{"formula": "Si(110) surface with all other sites capped by H", "case": "band of the Si-Cl stretch of Cl bonded to Si (mixed with the motion of the slab's own bonds; 2 modes per cell) at the reacting site after the step SiH2Cl2(g) → SiH2Cl* + Cl* (at two bonded surface atoms (bare Si and bare Si)), supercell cross-section 1.3 nm²", "xc": "r2SCAN+rVV10", "remark": "the product may have lower forms", "lowest harmonic normal-mode frequency within the band [1/cm]": 522, "upper end of the band's harmonic frequency range [1/cm]": 544, "harmonic wavenumber for polarization perpendicular to the surface [1/cm]": 543, "harmonic wavenumber ν̃ probed by an in-plane electric field [1/cm]": 533}